Calculations on CaBaSe6 (Amm2) with HSE06 (remark: doubtful: the cell and its end members may not have kept one structure) yield an energy of mixing ΔE_mix (reference states: BaSe3 and CaSe3, both in space group Cmcm) of 22.93 meV per atom.